formula	system	method	remark	result
reaction TiCpCl3* → TiCpCl2* + Cl* on Al-terminated γ-TiAl(110) precovered with 17.5 Al per nm²	1.37 nm² cell	rev-vdW-DF2	-	d(Ti–Cl) at the transition state for the bond being cleaved 2.77 Å; modulus of the imaginary harmonic frequency of the transition structure on a rigid slab 52 cm⁻¹; total net Bader charge of the adsorbed species in the TS geometry -1.44 e; change in forward activation energy on including zero-point energy -0.01 eV
reaction Ti(N(CH3)2)2Cl2* → Ti(N(CH3)2)2Cl* + Cl* on Si-terminated C54-TiSi2(111) precovered with 3.7 N(CH3)2 per nm²	1.36 nm² cell	rev-vdW-DF2	the saddle has no imaginary mode on a rigid slab; the surface itself rearranges; the layer rearranges into a higher form than its reference, and a lower one may exist	d(Ti–Cl) at the transition state for the bond being cleaved 3.37 Å; total net Bader charge of the adsorbed species in the TS geometry -0.38 e; change in forward activation energy on including zero-point energy 0.01 eV